Crystal, Space group, Case, Theory, Result, experiment
MgV2O6, C2/c, "(001) surface, 10.8 Å film", hybrid DFT (HSE06), theoretical smallest direct gap 4.500 eV, -
ordered PtS₀.₅Se₀.₇₅Te₀.₇₅, Cm, "2D form, layer count 1", HSE06+D3(BJ), theoretical smallest direct gap 1.104 eV, -
CdHg4S2Se3, Imm2, "(010) surface, 8.5 Å film", hybrid DFT (HSE06), theoretical smallest direct gap 1.452 eV, -
In2O3, Pbcn, "(010) surface, 5.5 Å film", HSE06@PBE, theoretical smallest direct gap 1.972 eV, "bulk In2O3 (bixbyite, Ia-3): band gap 2.9 eV (direct)"
ordered In₀.₅Ga₀.₅AlO₃ (001), C2/c, 10.4 Å thick film, DFT (LDA), theoretical smallest direct gap 1.618 eV, -
Ag₂WSe₄, I4̄2m, "2D form, 2 layers thick", hybrid DFT (HSE06), theoretical smallest direct gap 2.063 eV; hole mass (harmonic mean over directions) 0.522 m_e, -
BaBi2O4, R-3m, "sheet, 2 layers", HSE06+D3, theoretical smallest direct gap 3.821 eV, -
Na3H2I, Immm, -, hybrid DFT (HSE06), theoretical smallest direct gap 4.972 eV, -
MgCd4Se5, I-4, "(100) surface, 19.1 Å film", DFT (r2SCAN), theoretical smallest direct gap 0.974 eV, -
K2MoO2S2, C2/c, "(001) surface, 12.3 Å film", hybrid DFT (HSE06), theoretical smallest direct gap 3.331 eV, -
ordered Ga₀.₇₅Al₀.₂₅As₀.₅Sb₀.₅ (010), Cm, 4.2 Å thick film, DFT (r2SCAN), theoretical smallest direct gap 1.891 eV, -
KTlCu₂Cl₄, I222, -, WC, theoretical smallest direct gap 2.937 eV, -
SnGeSiO₆, P312, -, hybrid DFT (HSE06), theoretical smallest direct gap 4.370 eV, -
Cu2SiO3, Cmc21, -, GAM, theoretical smallest direct gap 1.595 eV, -
InGaTe2, I4/mcm, "(101) surface, 7.8 Å film", HISS, theoretical smallest direct gap 1.087 eV, -
CsPb₂Cl₅ (100), Immm, 4.3 Å thick film, HSEsol, theoretical smallest direct gap 4.762 eV, -
RbNbS3, Cmc21, "(110) surface, 12.2 Å film", DFT (PBEsol), theoretical smallest direct gap 0.313 eV, -
Ca2In2S5, P-3m1, "sheet, 1 layer", r2SCAN+D3(BJ), theoretical smallest direct gap 1.385 eV, -
ordered W₀.₅Mo₀.₅S₁.₅Se₀.₅, Pmn2₁, "2D form, 2 layers thick", rVV10, theoretical smallest direct gap 1.260 eV, -
CdGePAs, Cc, -, hybrid DFT (HSE06), theoretical smallest direct gap 1.022 eV, -
Zn3S2Se, Cmc21, "(110) surface, 11.3 Å film", hybrid DFT (HSE06), theoretical smallest direct gap 3.366 eV, -
CsAuSe₃ (001), C2/c, 3.5 Å thick film, HISS+SOC, theoretical smallest direct gap 3.243 eV, -
HfSnO4, -, "(001) film, about 10 Å thick (on the ordered crystal's own axes), with S for the outermost O", hybrid DFT (HSE06), theoretical smallest direct gap 2.012 eV, -
TlTaSe₃ (001), Pnma, 7.4 Å thick film, HISS, theoretical smallest direct gap 1.489 eV, -
MgSiPAs (010), Cc, 8.3 Å thick film, HISS, theoretical smallest direct gap 1.820 eV, -
BeCdSe₂ (100), Pna2₁, 16.8 Å thick film, DFT (LDA), theoretical smallest direct gap 1.795 eV, -
monoclinic ruthenium tetraphosphide, -, -, hybrid DFT (HSE06), theoretical smallest direct gap 1.623 eV, "band gap 0.38 eV (r, CdP4 type, powder, 300 to 500 K, thermal gap, twice the resistivity activation energy, resistivity vs temperature)"
USb₂O₆, C2/m, "2D form, 2 layers thick", HSE06+D3(BJ), theoretical smallest direct gap 3.123 eV; hole mass (harmonic mean over directions) 1.369 m_e, -
ordered Ga₀.₆Al₀.₄P₀.₄Sb₀.₆ (112̄0), R3m, 6.2 Å thick film, hybrid DFT (HSE06), theoretical smallest direct gap 0.810 eV, -
BaMgO₂ (001), Pnma, 12.0 Å thick film, DFT (r2SCAN), theoretical smallest direct gap 3.617 eV, -
Ba₂AuP (110), Fm3̄m, 13.8 Å thick film, hybrid DFT (HSE06), theoretical smallest direct gap 1.024 eV, -
Cs₂TlAs (010), P2₁/m, 7.5 Å thick film, hybrid DFT (HSE06), theoretical smallest direct gap 0.964 eV, -